gaseous CrO2Br2⁻, doublet, anion of: dibromodioxochromium / ωB97X-D3(BJ) / charge on the Cr atom from Hirshfeld population analysis (HPA): 0.50 e / Hirshfeld net atomic charge on each oxygen: -0.40 e / Hirshfeld net atomic charge on each bromine: -0.35 e / spin population (Hirshfeld) of the chromium atom: 1.02 / Hirshfeld N_α − N_β for each O atom: -0.05 / Hirshfeld N_α − N_β for each Br atom: 0.04
diamond cubic Si (Fd-3m), C on Si's site next to a vacancy of Si, net spin 1 μB at charge -1 and 0 μB at charge -2 / DFT-r2SCAN (remark: the spin is unsure; one charge would lose its carrier to a band; this method missed its lab check) / charge-state transition level (-1/-2) referenced to the VBM: 0.79 eV / charge-state transition level (-1/-2) under the CBM: -0.01 eV
SiO2 (P3121), α-quartz structure, in uniaxial strain normal to (10-10), lateral lattice held / RPBE (remark: not checked against measurements; the crystal gives way abruptly) / ideal strength with lateral strains fixed at zero (first peak in true stress): 43.4 GPa / ε_eng at peak tensile stress: 30.8 %
clean α-Al2O3(0001) slab, N atom (in C4H12NSi; bonded to 2 C and Si, and to Al of the surface) of reacted SiMe2(NMe2)2 (split into C4H12NSi (on Al and O) and C2H6N (on Al)), 0.73 nm⁻² coverage / r²SCAN ΔSCF on r²SCAN+rVV10 geometries (remark: not checked against measurements; other products may be lower) / N 1s binding energy shift relative to N bonded to 2 C and one Si in gas-phase SiMe2(NMe2)2: 0.98 eV / initial-state N 1s binding-energy shift vs. N bound to 2 C and Si in gas-phase bis(dimethylamino)dimethylsilane: 1.94 eV / relaxation part of the N 1s BE shift with respect to N bonded to 2 C and one Si in gas-phase BDMADMS: -0.96 eV
SiI2CH3* dissociation into CH3* + SiI2* on the silicon-terminated (210) surface of TiSi (b < c < a setting) / r²SCAN+rVV10//rev-vdW-DF2 (remark: the same calculation in rev-vdW-DF2 missed its lab check; further bonds break past the saddle) / reaction barrier measured from the adsorbed reactant: 2.04 eV
solid Ru(C5Me5)(C10H11) (C10H11 has SMILES [CH2-]C(C)=Cc1ccccc1), P21/c molecular crystal with 4 formula units in the primitive unit cell / rev-vdW-DF2 (remark: this method missed its lab check on differences between like compounds; this functional's sublimation energies depend on the pseudopotentials) / static-lattice sublimation energy: 120.6 kJ/mol / sublimation enthalpy at 298 K from the static energy with a −2RT correction: 115.7 kJ/mol / cohesive energy of the crystal relative to unrelaxed molecules: 123.0 kJ/mol / energy change on relaxing an isolated molecule from its crystal geometry: -2.3 kJ/mol
amorphous-phase InGaZnO4, O atom (bonded to 3 In; 2.53 Å from the defect) at an O vacancy holding one H (charge +1; as H on metal; the missing O was bonded to 3 In and 1 Ga; nearest metals In at 1.9 Å, In at 2.1 Å, Ga at 2.4 Å, In at 2.4 Å and Ga at 3.3 Å) / DFT-r2SCAN (remark: such values missed their lab check; a learned potential made the glass; includes a lasting rearrangement of the glass) / ¹⁷O C_Q: 5.74 MHz / asymmetry parameter of the nuclear quadrupole interaction: 0.05
4H-silicon carbide, nearest-neighbor B_{Si}–B_{C} pair, most stable geometry for each charge state / DD-r²SCAN (remark: the pair may not be bound; not checked against measurements) / lowest eigenvalue of the elastic dipole tensor in charge state -2, with the Fermi level at the VBM (positive for lattice expansion): -3.8 eV / middle of the three eigenvalues of the elastic dipole P, charge state q = -2, Fermi level pinned at the VBM, P > 0 for expansion: -3.3 eV / elastic dipole tensor, max. principal value (q = -2, E_F at VBM, > 0 for expansion): 4.8 eV
HfZrO4 (HZO) (Pc), point defect La_{Zr}, polar orthorhombic phase, Hf and Zr in alternate (001) planes, charge 0, spin 1/2, about C1 symmetry, nucleus: Zr with 7 O at 2.02 to 2.28 Å, 2.12 Å from the atom with the most spin / DD-PBE0 on HSE06 geometries (remark: a lower, rearranged state exists; the isotropic part lacks core polarization) / ⁹¹Zr anisotropic hyperfine coupling constant b (A∥ = a + 2b): -0.83 MHz
TiN(100) (bare) versus OH-terminated a-SiO2 at 4.1 per nm², initial uptake of RuO4 after the inhibitor 1,3-dimethylimidazol-2-ylidene (100 Pa; a layer with a one-molecule gap in each cell wherever it stays, which leaves SiO2 with none), p_precursor = 10 Pa / transition-state theory on optB88-vdW//r²SCAN+rVV10 (no better than guessing on published processes) (remark: r2SCAN+rVV10 missed its lab check on sticking probabilities; first steps on ideal surfaces, not a film's selectivity; one patch of a glass that a learned potential made; the limits are for a further step that takes 1 s or no time; the slab has a lower form; this approach missed its lab check on selectivity; uptake on SiO2 may be too high; uptake on TiN(100) may be too high) / log₁₀ of uptake rate on TiN(100) over SiO2 (lower limit, 150 °C): 10.1 / log₁₀ of uptake rate on TiN(100) over SiO2 (lower limit, 250 °C): 9.0 / log₁₀ of uptake rate on TiN(100) over SiO2 (lower limit, 350 °C): 8.2 / upper bound of the log10 uptake-rate ratio of TiN(100) to SiO2 at 150 °C: 22.2 / upper bound of the log10 uptake-rate ratio of TiN(100) to SiO2 at 250 °C: 21.1 / upper bound of the log10 uptake-rate ratio of TiN(100) to SiO2 at 350 °C: 20.3
gas-phase reaction ZrCp2Me2 + NH3 → ZrCpMe2(NH2) + CpH / PBE0-D3(BJ) (remark: not checked against measurements) / molar enthalpy of reaction, Δ_rH_m, at 298 K: 109.9 kJ/mol / ΔS of reaction at T = 298 K and p = 1 bar: 59 J/(mol K)
gaseous CCl2BrI, name: bromodichloroiodomethane / PBE0-D3(BJ)//ωB97X-D3(BJ) (remark: the ion is at best metastable) / adiabatic ionization potential: 9.39 eV
a-HfO2 (6.7 OH/nm²), reaction O-H* + HfCp(NMe2)3 → O-Hf(C5H5)(NMe2)2* + HNMe2 (HfCp(NMe2)3 = (cyclopentadienyl)tris(dimethylamido)hafnium) at a full inhibitor layer of (dimethylamino)trimethylsilane (bound by SiMe3(NMe2) + H* → SiC3H9* + C2H7N; 2.5 per nm²), less one molecule per cell,, in-plane cell area 1.19 nm² / HSE06-D3(BJ)//r²SCAN+rVV10 (remark: not checked against measurements; one patch of a glass that a learned potential made) / E_TS relative to the separated reactants: -0.64 eV / transition-state energy relative to the adsorbed state: 0.68 eV / increase in TS energy caused by the inhibitor, relative to the uninhibited surface, each at its best site: 1.11 eV / E(adsorbed products) − E(separated reactants): -0.72 eV / reaction energy from the separated reactants to the separated products: -0.90 eV
Hf0.5Zr0.5O2 (Pca2₁) doped with Ce at 6.25% of the cation sublattice, zero external stress, one special quasi-random Hf15Zr15Ce2O64 cell, domain-wall-free switching with interchange of the spacer and polar layers / DFT-PBEsol (remark: not checked against measurements; another path to the same state is lower) / barrier height for polarization switching: 89.9 meV per formula unit
perovskite SrHfO3 with 1 substitutional Al_Hf and 1 interstitial H in 8 formula units, lowest-energy config. found, stress = 0, SG P1, pseudocubic a ≤ b ≤ c, single domain, 0 K, const. strain / r²SCAN+rVV10 with PBEsol's Born charges and ε∞ (remark: this method missed its lab check) / static relative permittivity ε_r (lowest principal value): 23.0 / intermediate principal static dielectric constant: 24.5 / largest principal component of the total (electronic + ionic) static dielectric tensor: 36.4
monoclinic gallium oxide, point defect N_{O}, O site with Ga coordination number 3 and average bond distance 1.91 Å, supercell moment 1 μB for charge +2, 0 μB for charge +1, metastable atomic arrangement for charge +1 / DD-r²SCAN + one-dimensional multiphonon theory with HSE06 coupling (remark: other routes probably dominate; such values missed their lab check badly, and real capture can be far faster) / electron-capture cross section of the +2 charge state at 300 K, direct multiphonon process: 1.2e-16 cm²
O-site F in amorphous In-Ga mixed oxide ([In]:[Ga] = 1:1), O site, d(Ga–O) = 1.84, 1.84 Å and d(In–O) = 2.18 Å in the defect-free cell / DFT-r2SCAN (remark: a learned potential made the glass; not checked against measurements; one site in one model; in a larger cell the conduction band may take its electrons) / charge-state transition level (+1/-1) under the CBM: -0.81 eV
AlN(10-10), with one OH on each top Al and one H on each top N, after replacing 6.5 OH per nm² by Cl, 0.93 nm² slab cell / r²SCAN+rVV10 (remark: the starting surface has a lower form) / mean net atomic charge (Bader) before modification, surface Al that gains 1 added Cl neighbors: 2.52 e / post-modification mean Bader charge of surface Al bound to 1 added Cl: 2.50 e / d_bb(Al–N), mean over intact back bonds, before modification, surface Al bonded to 1 added Cl: 1.893 Å / average length of the unbroken Al–N back bonds after surface modification, for surface Al atoms with 1 added Cl attached: 1.891 Å
p(2×2)-O/Ir(111) (0.25 ML, fcc hollow), Cl atom (bonded to W; Cl-W 2.31 Å) of intact adsorbed WCl5, 0.98 nm⁻² coverage / r²SCAN ΔSCF on r²SCAN+rVV10 geometries (remark: its lab check passed, but had no case like this; a bond of the surface opens) / Cl 2p3/2 binding energy (referenced to the Fermi level, calibrated to one measured line): 197.79 eV
NiSi (nickel monosilicide) (Pnma), Ni–Si vacancy pair / DFT-PBEsol (remark: the same calculation in r2SCAN missed its lab check on diffusion in compounds) / activation energy for migration along [100]: 1.02 eV / diffusion activation energy Q along the a axis, defect formation plus migration, stoichiometric composition at 300 °C: 3.60 eV / b-axis migration barrier: 0.77 eV / Q_b (formation plus migration), stoichiometric composition at 300 °C: 3.35 eV
an adatom of Li on free-standing monolayer InSe / DFT-HSE06 (remark: a carrier spreads over the cell; such sites, shapes and spins missed their lab check) / total spin moment, charge state 0: 1 μB / nearest-neighbor Li–Se distance in charge state 0: 2.58 Å / height of the Li atom above the outermost atomic plane (q = 0): 1.17 Å / Bader partial charge on the Li atom, cell charge 0: 0.90 e
RuAl(110), terrace coverage 1.0 Cl/nm², etch step *AlCl2 + *Cl → AlCl3(g) (the Al is an adatom, and takes Cl from the terrace), 1.00 nm² slab cell / transition-state theory on RPBE//r²SCAN+rVV10 (remark: not checked against measurements; its electronic state is in doubt; r2SCAN+rVV10's magnetism here may be an artefact; the products lie above the transition state) / log10 k for crossing the barrier at 25 °C (k in s⁻¹): 8.3 / log10 k for crossing the barrier at 250 °C (k in s⁻¹): 10.2 / log10 k for crossing the barrier at 600 °C (k in s⁻¹): 11.2
diffusion of subsurface S toward the Al(111) surface, S coverage 2.0 nm⁻², lowest-energy subsurface site (depth ≤ 2.15 Å) → lowest-energy adsorption site / RPBE on rescaled rev-vdW-DF2 geometries (remark: not checked against measurements; a host atom moved far off its site) / overall activation energy (no ZPE): 0.11 eV
β-Si3N4 (P63/m), C on Si's site next to interstitial O, charge -2, atom: C with 1 O at 1.23 Å and 2 N at 1.43 to 1.44 Å, part of the defect / r²SCAN ΔSCF (remark: such values missed their lab check) / ΔE_B(C 1s) relative to C_Si (q = 0): -1.87 eV / initial-state term of ΔE_B(C 1s) (reference: C on the Si site, defect charge 0): -2.12 eV / core-hole screening contribution to the C 1s binding-energy shift with respect to substitutional C_Si with charge 0: 0.25 eV
rearranged hydroxyl-terminated (OH) hexagonal La2O3(0001) slab after HF adsorption at 0.8 molecules nm⁻², reaction HF(g) → HF(surface, split or whole), 1.20 nm² slab cell / r²SCAN+rVV10 (remark: not checked against measurements; a rebuilt layer, which a real surface needn't reach) / mean energy of reaction for building up this coverage from zero: -2.10 eV
the Ca adatom on Ca-terminated C15 Al2Ca(311), ideal cut, lowest-energy termination / RPBE (remark: the same calculation in r2SCAN missed its lab check on pure metals' adatoms; this ideal face wouldn't be stable in equilibrium) / E_m (∥ [0-11]): 0.87 eV / E_a of diffusion ∥ [0-11], formation energy included, stoichiometric crystal at 300 °C: 1.07 eV / E_m along [0-11] (from the lowest metastable state on the path): 0.70 eV
decomposition of adsorbed Al(CH3)Br2 to adsorbed AlBr2 and adsorbed CH3 on Al/Sc-terminated Al3Sc(111) / rev-vdW-DF2 (remark: this method missed its lab check) / reaction barrier measured from the adsorbed reactant: 0.90 eV / transition-state energy referenced to the vapor-phase reactant: -1.01 eV
uncovered (0001) face of ruthenium, Cl atom (bonded to 3 Ru of the surface) of reacted SiHCl3 (split into Cl2Si (on Ru), H (on Ru) and Cl (on Ru)), 0.99 nm⁻² coverage / r²SCAN ΔSCF on r²SCAN+rVV10 geometries (remark: not checked against measurements; other products may be lower) / chemical shift of the chlorine 2p3/2 binding energy relative to chlorine bonded to silicon in SiHCl3 vapour, corrected by adding the work function of the adsorbate-free surface: -2.77 eV / initial-state contribution to the Cl 2p3/2 core-level shift relative to Cl bonded to Si in gas-phase SiHCl3, with the work function of the adsorbate-free surface added: 0.73 eV / electronic relaxation part of the work-function-corrected chlorine 2p3/2 XPS shift vs. Cl attached to Si in SiHCl3 vapour (Φ of the adsorbate-free surface added): -3.50 eV
Si3N4-covered Si(001), mean line of the regular Si atoms inside the amorphous Si3N4 in a stack / PBEsol ΔSCF on HSE06 geometries (remark: one small model of the interface; includes this model's interface dipole) / BE(Si 2p) from the valence-band edge E_V of Si after calibration against a single measured line: 101.98 eV
P_Mo in MoSi2(110) (tetragonal, Mo/Si termination, site depth 0.1 Å), P displaced from the lattice site after relaxation / RPBE on rescaled rev-vdW-DF2 geometries (remark: the same calculation in rev-vdW-DF2 missed its lab check on pure metals; metastable, as the impurity lies lower away from the site) / ΔE_sub (P from PH3(g) − 3/2 H2(g), Mo to Mo(s)): 1.27 eV / E_seg (vs. equivalent site 4.6 Å deep, negative when this site is preferred): -3.45 eV
hcp Ti(0001)–bcc Mo(110) contact, the lowest in energy of 3 small samples, listed from the bottom up, matched at 14:15 surface cells, strained by up to 0.7%, close-packed rows parallel, with about 25% of the atoms exchanged at random between the two interfacial planes / LDA + Landauer transport (remark: the same calculation in r2SCAN missed its lab check on sharp joins of pure metals; the mixing is imposed, and needn't be stable; may not be converged; its magnetic state is unsure) / specific resistance of the spin-up channel: 4.16 fΩ m² / RA_↓: 4.16 fΩ m²
Si-terminated PtSi(011) slab (axes b < a < c) carrying adsorbed SiClI2 / r²SCAN+rVV10//rev-vdW-DF2 (remark: the same calculation in rev-vdW-DF2 missed its lab check; a bond is so stretched that an adsorbate may be little more than its pieces) / energy of formation from HCl(g), SiH4(g), HI(g) and H2(g): -3.98 eV